DFT results

## α-In$_{2}$Se$_{3}$-type Ga$_{2}$Se$_{3}$ monolayer, relaxed from a polar start, fourfold metal below and sixfold above
r²SCAN+rVV10 results
remark: not checked against measurements
thickness measured from the bottom atomic plane to the top atomic plane: 6.29 Å
height of the middle anion above the metals' mean: 0.361 Å
2D electric polarization along the upward surface normal: -11.38 pC/m
electrostatic potential difference (top vacuum minus bottom vacuum): -1.285 V